{"formula": "adsorbate-free 4H-SiC(11-20) surface", "case": "Cl atom (bonded to Hf; Cl-Hf 2.33 Å) of intact adsorbed HfCl4, adsorbed at an areal density of 0.93/nm²", "xc": "HSE06 ΔSCF on r²SCAN+rVV10 geometries", "remark": "its lab check passed, but had no case like this", "core-level Cl 2p3/2 binding energy (from the vacuum level of the adsorbate-free surface, calibrated to one measured line) [eV]": 204.55}
{"formula": "Ge", "sg": "#227", "case": "ordered alloy with Be on 1 of 16 Ge sites, electrically neutral R3m cell of Ge15Be, tensile test along [111], fully relaxed apart from the imposed strain", "xc": "r²SCAN", "remark": "not checked against measurements; earlier instabilities weren't tested", "ideal tensile strength (first peak of the true stress) [GPa]": 15.8, "engineering tensile strain at the peak stress [%]": 21.1, "change in the ideal tensile strength from the pure host's [%]": 8.7}
{"formula": "C-type Y2O3", "case": "defect pair of substitutional hafnium on the yttrium site and substitutional germanium on the yttrium site, charge -1, spin 1/2, on the Y site with 6 O at a mean 2.28 Å and the Y site with 6 O at a mean 2.28 Å, about C1 symmetry, nucleus: Y with 6 O at 2.27 to 2.33 Å, 3.3 Å from the atom with the most spin", "xc": "HSE", "remark": "the isotropic part lacks core polarization", "principal ⁸⁹Y hyperfine value (smallest in size) [MHz]": 0.24, "principal ⁸⁹Y hyperfine value (middle in size) [MHz]": -0.30, "principal ⁸⁹Y hyperfine value (largest in size) [MHz]": -2.43}
{"formula": "(101)-oriented alpha-cristobalite SiO2 with a silanol number of 4.9 OH/nm2 (all single silanols)", "case": "reaction O-Sn(NMe2)3* + H2 → O-SnH(NMe2)2* + HNMe2 (co-reactant's ligand exchange; following O-H* + Sn(NMe2)4 → O-Sn(NMe2)3* + HNMe2; the grafted Sn is bonded to one O of the surface), computational cell spanning 1.63 nm^2", "xc": "HSE06-D3(BJ)//r²SCAN+rVV10", "calculated gap of the thin slab with its surface states (before the step) [eV]": 4.55, "highest occupied level of the slab (before the step, relative to vacuum) [eV]": -5.78, "lowest unoccupied level of the slab (before the step, relative to vacuum) [eV]": -1.24, "calculated gap of the thin slab with its surface states (at the transition state) [eV]": 4.73, "calculated gap of the thin slab with its surface states (after the step, with any gaseous product gone) [eV]": 5.38, "highest occupied level of the slab (after the step, with any gaseous product gone, relative to vacuum) [eV]": -6.37}
{"formula": "interstitial W in amorphous Cu50Zr50", "case": "inserted into the largest voids, then relaxed, average over sites", "xc": "PBEsol on r²SCAN geometries", "remark": "the same calculation in r2SCAN missed its lab check; a learned potential made the glass; other atoms move most in some hops; single hops understate the barrier to diffusion", "barrier of the easiest single hop [eV]": 0.93}
{"formula": "monoclinic HfO2", "case": "defect pair of substitutional magnesium on the hafnium site and substitutional magnesium on the hafnium site, charge -2, atom: Mg with 6 O at 2.05 to 2.32 Å, part of the defect", "xc": "PBEsol ΔSCF on r²SCAN geometries", "remark": "such values missed their lab check, which had only other elements; the frozen core may make Mg's shifts 10 to 20% too large", "core-level Mg 2p binding-energy shift (relative to Mg on Hf's site at charge -2) [eV]": 0.15}
{"formula": "sapphire (Al2O3)", "case": "defect pair of substitutional zinc on the aluminum site and substitutional magnesium on the aluminum site, charge -1, spin 1/2, about C1 symmetry, nucleus: Mg with 6 O at 1.93 to 2.09 Å, part of the defect, 1.98 Å from the atom with the most spin", "xc": "PBEsol on HSE06 geometries", "remark": "HSE06, which gave the structure, may spread the hole too far; the sign means little, as η is near 1", "quadrupole coupling eQVzz/h of ²⁵Mg [MHz]": 3.63}
{"formula": "the reaction Ir(MeCp)(cod)* + O* → Ir(cyclo[C(CH2)CHCHCHCH])(cod)* + OH* on Ir(211) precovered with 7.7 O per nm²", "case": "1.82 nm² cell, cod: 1,5-cyclooctadiene", "xc": "harmonic transition-state theory on optB88-vdW//rev-vdW-DF2", "remark": "the same calculation in rev-vdW-DF2 missed its lab check on clean surfaces' barriers; an adsorbed state may be short-lived; may be too fast, as any rise to the separated fragments isn't counted", "log10 of the forward rate constant in s⁻¹ (200 °C, per site at unit coverages)": 1.4, "log10 of the forward rate constant in s⁻¹ (300 °C, per site at unit coverages)": 3.4, "log10 of the forward rate constant in s⁻¹ (400 °C, per site at unit coverages)": 4.8}
{"formula": "H adatom on the Si-terminated (011) facet of RhSi in the MnP structure type, with lattice parameters b < a < c and 8.2 I atoms per nm² preadsorbed", "case": "periodic surface cell of 1.58 square nanometres", "xc": "r²SCAN+rVV10//rev-vdW-DF2", "remark": "the same calculation in rev-vdW-DF2 missed its lab check on clean surfaces", "formation energy (against H2(g)) [eV]": -0.30, "change in adsorption energy from the clean surface (positive if weaker) [eV]": 0.07}
{"formula": "regular Hf-O bond near the interface of orthorhombic Hf0.5Zr0.5O2(100) on amorphous Al2O3", "case": "0.0 Å into the amorphous Al2O3 from interface 1, total charge 0, reaction: among the atoms of Hf-O + H2, a step that breaks Hf-O and H-H and forms Zr-H, Al-H and O-H", "xc": "r²SCAN+rVV10", "remark": "one path at one site in one model; a more direct path may be much lower; more than one step, with one saddle converged; not checked against measurements", "energy of the transition state relative to the neutral site alone and H2 in the gas [eV]": 2.16}
{"formula": "a regular Si-Si bond near the interface of SiO2 on Si(001) (model 3)", "case": "1.6 Å into the Si from interface 1, total charge 0, reaction: Si-Si + HCl → Si-Cl + H-Si", "xc": "r²SCAN+rVV10", "remark": "one path at one site in one model; more than one step, with one saddle converged; not checked against measurements", "energy of the transition state relative to the neutral site alone and HCl in the gas [eV]": 1.60}
{"formula": "W_Hf near the interface of monolayer WSe2 capped with amorphous HfO2", "case": "2.7 Å into the amorphous HfO2 from interface 1, at a site bonded to 7 O, Fermi level at the VBM of monolayer WSe2, against bcc W and hcp Hf", "xc": "r²SCAN+rVV10", "remark": "one site in one model; not checked against measurements", "formation energy (charge +2) [eV]": 4.89, "formation energy (charge +1) [eV]": 5.38, "formation energy (charge 0) [eV]": 6.58}
{"formula": "MoCl4 adsorbed on Mo/Si-terminated tetragonal MoSi2(110)", "xc": "rev-vdW-DF2", "remark": "this method missed its lab check on binding energies", "harmonic free energy of adsorption at 10 Pa (200 °C) [eV]": -3.60, "harmonic free energy of adsorption at 10 Pa (300 °C) [eV]": -3.31, "harmonic free energy of adsorption at 10 Pa (400 °C) [eV]": -3.02}
{"formula": "wurtzite AlN", "sg": "P63mc", "case": "Pt on Al's site, charge +1, spin 1, about C3v symmetry, nucleus: Pt with 4 N at 2.03 to 2.05 Å, part of the defect and with the most spin", "xc": "r²SCAN on HSE06 geometries", "remark": "transition-metal guests' couplings missed their lab check; much of the isotropic part may be the PAW potential's error; the orbital term is left out, and may be large; in a test radical the isotropic part was over 25% off the all-electron value", "isotropic ¹⁹⁵Pt hyperfine coupling a [MHz]": -646}
{"formula": "reaction Rh(Me-amd)(CO)2* → Rh(CO)2* + Me-amd* on Rh(111) precovered with 11.4 Al per nm²", "case": "1.57 nm² cell, Me-amd: N,N'-dimethylacetamidinate", "xc": "optB88-vdW//rev-vdW-DF2", "remark": "the same calculation in rev-vdW-DF2 missed its lab check on clean surfaces' barriers; the surface itself rearranges; the layer rearranges into a higher form than its reference, and a lower one may exist; an adsorbed state may be short-lived; it may split as it lands; the layer has a lower arrangement that the search missed; the search may have missed a lower arrangement of the layer; no saddle, as the path falls straight to the products; the top lies below the separated reactants or products", "energy of the proposed path's top above the adsorbed reactant [eV]": -0.12}
{"formula": "Al3Ti", "sg": "#139", "case": "substitutional yttrium on the titanium site, Δμi ≤ 0 and vacancy E_f ≥ 0 as the only bounds on the rich limits, no limits from other compounds", "xc": "optB86b-vdW on r²SCAN geometries", "remark": "not checked against measurements", "solution energy (Ti-rich, Y from bulk Y) [eV]": 0.94, "solution energy (Al-rich, Y from bulk Y) [eV]": -0.67}